With DFT-r2SCAN, we obtain for the recoil ejection of SiF2(OH) from the surface of reconstructed OH-terminated amorphous SiO2 surface with 4.1 HF/nm² added (recoil group: whole SiF2(OH), direction: outward normal, surface attachment: 1 Si-O bond, depth of group's Si below highest atom: 2.76 Å, cell: 1.45 nm², temperature: 0 K) (remark: a learned potential made the glass) a Si–O bond length to the surface before the recoil of 1.60 Å, a Si-O bond distance internal to the group, pre-kick of 1.62 Å, an average intra-group Si-F bond length before the kick of 1.58 Å, an O-H bond distance internal to the group, pre-kick of 1.00 Å, a sum of Bader charges over the group's atoms prior to recoil of 0.78 e and a QTAIM charge of the kicked Si atom prior to the kick of 3.25 e.